First-principles data

[ωB97X-D3(BJ)] gaseous SiMe2(NEtMe)⁺, singlet, cation of: (ethylmethylamido)dimethylsilicon: r(Si-C) (center to ligand) = 1.832 Å, R_Si–N = 1.649 Å, θ(C–Si–C) = 122 degrees, ∠C–Si–N = 119 degrees